Task: estimate the DFT (r2SCAN) result for VPd4Pt3 (space group Immm).
Answer: D(EF) 1.00 per eV per atom